- VCrNi10 [C2/m]: optB86b-vdW (remark: doubtful: it includes the strain energy of another functional's geometry) heat of formation -0.1 eV atom⁻¹
- YCu3Si2 [Cmmm]: DFT-PBEsol polycrystalline longitudinal sound velocity 5.857 km s⁻¹, vt (polycrystal) 3.256 km s⁻¹, Debye temperature from elastic constants 444.2 K